Calculated properties

[r2SCAN] Zn4SO3 (Pm-3m) (remark: doubtful: it includes the strain energy of another functional's geometry): E_mix (ref. ZnO and ZnS, both Fm-3m) = 201.0 meV per atom